DFT results

According to r²SCAN (VASP, unrelaxed, k points: 4), substitutional P on Ge site 3 of plane 3, with 3 Ge and 1 Si nearest neighbors, in sample 3 of an amorphous Ti0.33(Si,Ge)0.67 contact to Si0.5Ge0.5 has an energy change on segregation from the bulk of -0.26 eV and a change in electron Schottky barrier height of -0.720 eV.